Computed values

rutile tin dioxide (space group P4_2/mnm), In-on-Sn substitution, charge 0, spin 1/2, about Cs symmetry, nucleus: Sn with 6 O at 2.04 to 2.08 Å, 4.89 Å from the atom with the most spin, mean of 2 alike
functional: r2SCAN on HSE06 geometries
remark: the isotropic part lacks core polarization
isotropic component of the tin-119 hyperfine tensor: 24.7 MHz
A_dip(¹¹⁹Sn) (A∥ = A_iso + 2A_dip): -0.30 MHz